{"compound": "MoSe2 (2H polytype, P63/mmc) containing 6.7×10²⁰ Nb atoms per cm³ on 4.17% of its Mo lattice sites", "system": "layered bulk, neutral dopants in a periodic supercell, undoped r2SCAN+rVV10 lattice parameters, without SOC", "method": "HSE06 on r²SCAN+rVV10 geometries", "remark": "not checked against measurements", "shift of the valence band edge on doping (aligned at the host's cores) [eV]": 0.103, "spectral weight kept by the valence band edge [%]": 97, "share of the valence band edge on Nb [%]": 3.0, "shift of the conduction band edge on doping (aligned at the host's cores) [eV]": 0.036, "spectral weight kept by the conduction band edge [%]": 98, "share of the conduction band edge on Nb [%]": 0.6}